{"compound": "Ir dissolved interstitially in a-SiCN:H with 39% H", "system": "+1 charge state, average over supercells", "method": "r2SCAN+rVV10 on r2SCAN geometries", "remark": "not checked against measurements; the glass is a bond-switching model; a lower path may be missing", "barrier to migrate 10 Å from its lowest site [eV]": 4.12}
{"compound": "EuGe2-type BaSi2", "method": "r2SCAN + Boltzmann transport with electron-phonon scattering", "remark": "this method missed its lab check", "phonon-limited resistivity at 295 K (along a) [μΩ cm]": 27.1, "phonon-limited resistivity at 295 K (along c) [μΩ cm]": 47.3, "phonon-limited resistivity at 295 K (from the conductivity's mean over directions) [μΩ cm]": 31.6, "electron mean free path at 295 K, as ρλ over the phonon-limited resistivity [nm]": 8.72}